Computed values

| compound | theory | result | expt. |
|---|---|---|---|
| interface of Ga<sub>0.4375</sub>In<sub>0.5625</sub>As with Ga<sub>0.25</sub>In<sub>0.75</sub>As, coherently strained to (001)-oriented InP | HSE06 + SOC | conduction band offset of the second layer with respect to the first layer -0.0983 eV; valence band offset of the first layer with respect to the second layer -0.0542 eV; calculated E<sub>g</sub>(first layer) 0.601 eV; calculated E<sub>g</sub>(second layer) 0.448 eV | - |
| In0.5Ga0.5As0.3125P0.6875/In0.125Al0.0625Ga0.8125As on GaAs(001) | HSE06 + SOC | conduction band offset of the second layer with respect to the first layer -0.0940 eV; valence band offset of the first layer with respect to the second layer -0.254 eV; calculated E<sub>g</sub>(first layer) 1.54 eV; calculated E<sub>g</sub>(second layer) 1.19 eV | - |
| interface of Al<sub>0.1875</sub>In<sub>0.8125</sub>As with Ga<sub>0.25</sub>Al<sub>0.75</sub>Sb, coherently strained to (001)-oriented InAs | HSE06 + SOC | conduction band offset of the second layer with respect to the first layer 1.12 eV; valence band offset of the first layer with respect to the second layer -0.394 eV; calculated E<sub>g</sub>(first layer) 0.589 eV; calculated E<sub>g</sub>(second layer) 1.31 eV | - |
| Al0.25Ga0.75N/GaN on GaN(0001) | HSE06 + SOC | conduction band offset of the second layer with respect to the first layer -0.276 eV; calculated E<sub>g</sub>(first layer) 3.68 eV; calculated E<sub>g</sub>(second layer) 3.22 eV | the interface of GaN with Al0.25Ga0.75N: conduction band offset 0.36 eV (in size) |
| interface of Ge<sub>0.53125</sub>Si<sub>0.46875</sub> with Ge<sub>0.96875</sub>Si<sub>0.03125</sub>, coherently strained to (001)-oriented Si | HSE06 + SOC | conduction band offset of the second layer with respect to the first layer 0.185 eV; valence band offset of the first layer with respect to the second layer -0.460 eV; calculated E<sub>g</sub>(first layer) 0.758 eV; calculated E<sub>g</sub>(second layer) 0.483 eV | - |
| interface of ZnO with Mg<sub>0.3125</sub>Cd<sub>0.1875</sub>Zn<sub>0.5</sub>O, coherently strained to (10−10)-oriented In<sub>0.3125</sub>Ga<sub>0.6875</sub>N | HSE06 + SOC | conduction band offset of the second layer with respect to the first layer 0.0733 eV; calculated E<sub>g</sub>(first layer) 2.35 eV; calculated E<sub>g</sub>(second layer) 2.65 eV | - |
| interface of β-Ga<sub>1.75</sub>In<sub>0.25</sub>O<sub>3</sub> with β-Ga<sub>1.25</sub>Al<sub>0.75</sub>O<sub>3</sub>, coherently strained to (001)-oriented β-Ga<sub>2</sub>O<sub>3</sub> | a dielectric-dependent hybrid + SOC | conduction band offset of the second layer with respect to the first layer 0.815 eV; calculated E<sub>g</sub>(first layer) 4.86 eV; calculated E<sub>g</sub>(second layer) 5.71 eV | - |
| interface of Ga0.1875Al0.8125P with AlP0.375As0.625, coherently strained to (001)-oriented Ga0.1875Al0.8125P | HSE06 + SOC | conduction band offset of the second layer with respect to the first layer -0.0508 eV; valence band offset of the first layer with respect to the second layer -0.382 eV; calculated E<sub>g</sub>(first layer) 2.24 eV; calculated E<sub>g</sub>(second layer) 1.81 eV | - |
| interface of Ge with Ge<sub>0.21875</sub>Si<sub>0.78125</sub>, coherently strained to (001)-oriented Ge | HSE06 + SOC | conduction band offset of the second layer with respect to the first layer -0.592 eV; valence band offset of the first layer with respect to the second layer 0.415 eV; calculated E<sub>g</sub>(first layer) 0.716 eV; calculated E<sub>g</sub>(second layer) 0.539 eV | - |
| interface of Zn<sub>0.8125</sub>Mg<sub>0.1875</sub>S<sub>0.5625</sub>Te<sub>0.4375</sub> with ZnSe<sub>0.8125</sub>S<sub>0.1875</sub>, coherently strained to (001)-oriented GaAs | HSE06 + SOC | conduction band offset of the second layer with respect to the first layer -0.303 eV; valence band offset of the first layer with respect to the second layer 0.543 eV; calculated E<sub>g</sub>(first layer) 2.16 eV; calculated E<sub>g</sub>(second layer) 2.40 eV | - |
| interface of Al<sub>0.5</sub>Ga<sub>0.5</sub>As<sub>0.9375</sub>P<sub>0.0625</sub> with GaAs, coherently strained to (001)-oriented GaAs | HSE06 + SOC | conduction band offset of the second layer with respect to the first layer -0.329 eV; valence band offset of the first layer with respect to the second layer -0.317 eV; calculated E<sub>g</sub>(first layer) 1.95 eV; calculated E<sub>g</sub>(second layer) 1.30 eV | - |
| interface of InP with InP<sub>0.8125</sub>As<sub>0.1875</sub>, coherently strained to (001)-oriented InP | HSE06 + SOC | conduction band offset of the second layer with respect to the first layer -0.0827 eV; valence band offset of the first layer with respect to the second layer -0.135 eV; calculated E<sub>g</sub>(first layer) 1.38 eV; calculated E<sub>g</sub>(second layer) 1.17 eV | - |